Crystal & Symmetry & Theory & Powder d$_{eff}$ [pm/V] & max. d$_{SHG}$ (all polarizations parallel) [pm/V] & Miller coefficient [pm/V] \\
\hline
Sr3LaNb3O12 & R3 & DFT-r2SCAN & 1.79 & 2.42 & 0.041 \\
SrPtTeO$_{6}$ & No. 149 & DFT-r2SCAN & 1.61 & 2.34 & 0.056 \\
Bi$_{2}$GeO$_{5}$ & No. 36 & DFT-r2SCAN & 2.90 & 4.36 & 0.051 \\
CsBiNb2O7 & Pmc21 & DFT-r2SCAN & 4.03 & 8.65 & 0.094 \\
NaHSO4·H2O & Cc & DFT-r2SCAN & 0.33 & 0.43 & 0.219 \\
Pb$_{2}$TiO(SeO$_{3}$)$_{2}$ClF & No. 4 & DFT-r2SCAN & 1.62 & 2.82 & 0.047 \\
La(HCO$_{2}$)$_{3}$ & No. 160 & DFT-r2SCAN & 1.55 & 2.18 & 0.223 \\
BaTaVO6 & P3 & DFT-r2SCAN & 6.64 & 9.98 & 0.200 \\